{"compound": "ordered Ga0.625Al0.375N", "space_group": "#160", "method": "HSE", "volume [Å³/atom]": 11.0}
{"compound": "AlAgAu2", "space_group": "#65", "system": "in the unit cell of Au2AgZn", "method": "GGA-PBEsol", "theoretical band gap [eV]": 0.00}